Computed values

| Compound | Symmetry | Theory | Result |
|---|---|---|---|
| Zr-Pd-Au compound ZrPd4Au7 | P-1 | r²SCAN | occupation n_4d per Zr atom 2.8; Zr 4d-band center vs. E_F (occupied states) -3.55 eV; occupation n_4d per Pd atom 9.4; Pd 4d-band center vs. E_F (occupied states) -2.53 eV; occupation n_5d per Au atom 9.7; Au 5d-band center vs. E_F (occupied states) -4.54 eV |
| Hf-In compound Hf2In5 | P4/mbm | r²SCAN | occupation n_5d per Hf atom 3.2; Hf 5d-band center vs. E_F (occupied states) -1.87 eV; occupation n_5s per In atom 1.1; In 5s-band center vs. E_F (occupied states) -5.77 eV; occupation n_5p per In atom 2.0; In 5p-band center vs. E_F (occupied states) -3.06 eV |
| Yb2SrSbBr3 | P4/mmm | r2SCAN+rVV10 | occupation n_5p per Sb atom 4.3; centre of gravity of the occupied Sb 5p states with respect to the top of the valence band -2.61 eV; occupation n_4p per Br atom 5.5; centre of gravity of the occupied Br 4p states with respect to the top of the valence band -5.45 eV |
| C21H14IN | P-1 | r2SCAN+rVV10 | occupation n_5p per I atom 4.9; centre of gravity of the occupied I 5p states with respect to the top of the valence band -1.62 eV |
| Ti5Si2Te2 | Cmce | r²SCAN | occupation n_5p per Te atom 4.4; Te 5p-band center vs. E_F (occupied states) -4.53 eV |
| Au5Zn4Sn | P4/mmm | r²SCAN | occupation n_5d per Au atom 9.8; Au 5d-band center vs. E_F (occupied states) -5.16 eV; occupation n_3d per Zn atom 10; Zn 3d-band center vs. E_F (occupied states) -8.02 eV; occupation n_5s per Sn atom 1.7; Sn 5s-band center vs. E_F (occupied states) -6.84 eV |
| YPdPt2Si2 | P-3m1 | r²SCAN | occupation n_3p per Si atom 2.9; Si 3p-band center vs. E_F (occupied states) -4.55 eV |
| Mg-Rh-Ag-Zn compound Mg2Rh2AgZn5 | P4/mbm | r²SCAN | occupation n_4d per Rh atom 9.0; Rh 4d-band center vs. E_F (occupied states) -2.43 eV; occupation n_4d per Ag atom 9.9; Ag 4d-band center vs. E_F (occupied states) -5.25 eV; occupation n_3d per Zn atom 10; Zn 3d-band center vs. E_F (occupied states) -7.57 eV |
| Cs2InSbI6 | R-3 | r2SCAN+rVV10 | occupation n_5p per Cs atom 6.0; Cs 5p-band center vs. E_F (occupied states) -9.76 eV; occupation n_5s per In atom 1.7; In 5s-band center vs. E_F (occupied states) -4.52 eV; occupation n_5p per In atom 1.3; occupation n_5s per Sb atom 1.9 |
| C4H2KN5O6 | P2_1/c | r2SCAN+rVV10 | occupation n_2p per N atom 2.4; centre of gravity of the occupied N 2p states with respect to the top of the valence band -6.59 eV; occupation n_1s per H atom 0.5; centre of gravity of the occupied H 1s states with respect to the top of the valence band -7.55 eV |
| Ra2CmOsO6 | Fm-3m | r²SCAN | occupation n_2p per O atom 5.0; centre of gravity of the occupied O 2p states with respect to the top of the valence band -3.45 eV |
| iridium tin boride (Ir6Sn5B2) | P-62m | r²SCAN | occupation n_5d per Ir atom 8.0; Ir 5d-band center vs. E_F (occupied states) -3.54 eV; occupation n_5s per Sn atom 1.4; Sn 5s-band center vs. E_F (occupied states) -8.24 eV; occupation n_5p per Sn atom 2.5; Sn 5p-band center vs. E_F (occupied states) -4.46 eV |
| lanthanum scandium hafnium arsenide (La2ScHfAs4) | P2/m | r²SCAN | occupation n_5d per La atom 2.1; occupation n_4f per La atom 0.2; La 4f-band center vs. E_F (occupied states) -2.07 eV; occupation n_3d per Sc atom 1.7; Sc 3d-band center vs. E_F (occupied states) -2.57 eV; occupation n_5d per Hf atom 2.8 |
| Ni-Ir-Zn compound Ni6IrZn2 | C2/m | r²SCAN | occupation n_3d per Ni atom 8.9; Ni 3d-band center vs. E_F (occupied states) -1.78 eV; occupation n_5d per Ir atom 8.0; Ir 5d-band center vs. E_F (occupied states) -3.97 eV; occupation n_3d per Zn atom 10; Zn 3d-band center vs. E_F (occupied states) -7.32 eV |
| Mn3Pr2Sb4S12 | P-1 | r²SCAN | occupation n_5d per Pr atom 1.8; occupation n_3d per Mn atom 5.3; centre of gravity of the occupied Mn 3d states with respect to the top of the valence band -2.79 eV; occupation n_5s per Sb atom 1.9; centre of gravity of the occupied Sb 5s states with respect to the top of the valence band -8.41 eV; occupation n_5p per Sb atom 2.3 |
| Y-Co-Sn compound Y12Co6Sn | Im-3 | r²SCAN | occupation n_4d per Y atom 2.1; Y 4d-band center vs. E_F (occupied states) -1.49 eV; occupation n_3d per Co atom 7.9; Co 3d-band center vs. E_F (occupied states) -1.77 eV; occupation n_5s per Sn atom 1.4; Sn 5s-band center vs. E_F (occupied states) -7.48 eV |
| Au-In-Ga compound Au12In5Ga2 | C2/m | r²SCAN | occupation n_4s per Ga atom 1.3; Ga 4s-band center vs. E_F (occupied states) -7.15 eV; occupation n_4p per Ga atom 2.5; Ga 4p-band center vs. E_F (occupied states) -4.25 eV |
| Ba(AsF6)2 | P1 | r2SCAN+rVV10 | occupation n_2p per F atom 5.6; centre of gravity of the occupied F 2p states with respect to the top of the valence band -1.69 eV |
| tantalum niobium silicide (Ta5Nb5Si6) | Cm | r²SCAN | occupation n_5d per Ta atom 4.1; Ta 5d-band center vs. E_F (occupied states) -2.53 eV; occupation n_4d per Nb atom 4.4; Nb 4d-band center vs. E_F (occupied states) -2.44 eV; occupation n_3p per Si atom 2.9; Si 3p-band center vs. E_F (occupied states) -3.79 eV |
| Rb2CuCr4O14·2H2O | P-1 | r2SCAN+U | occupation n_4p per Rb atom 6.0; centre of gravity of the occupied Rb 4p states with respect to the top of the valence band -8.00 eV; occupation n_3d per Cu atom 9.1; centre of gravity of the occupied Cu 3d states with respect to the top of the valence band -2.87 eV; occupation n_3d per Cr atom 3.9; centre of gravity of the occupied Cr 3d states with respect to the top of the valence band -3.55 eV |
| YPt4In6 | I-42m | r²SCAN | occupation n_4d per Y atom 1.9; Y 4d-band center vs. E_F (occupied states) -2.61 eV; occupation n_5d per Pt atom 9.0; Pt 5d-band center vs. E_F (occupied states) -3.52 eV; occupation n_5s per In atom 1.2; In 5s-band center vs. E_F (occupied states) -5.79 eV |
| sodium thallium iron chloride (NaTlFe2Cl8) | C2/m | r2SCAN+U+rVV10 | occupation n_6s per Tl atom 2.0; centre of gravity of the occupied Tl 6s states with respect to the top of the valence band -2.55 eV; occupation n_6p per Tl atom 0.6; occupation n_3d per Fe atom 5.8; centre of gravity of the occupied Fe 3d states with respect to the top of the valence band -5.32 eV; occupation n_3p per Cl atom 5.5 |
| Ca-Rh-Pd-Ga compound Ca2RhPd3Ga4 | P-4m2 | r²SCAN | occupation n_4p per Ga atom 2.3; Ga 4p-band center vs. E_F (occupied states) -2.98 eV |
| Ca-Ir-Pd-Ga compound Ca2Ir3PdGa4 | P-4m2 | r²SCAN | occupation n_4p per Ga atom 2.2; Ga 4p-band center vs. E_F (occupied states) -3.43 eV |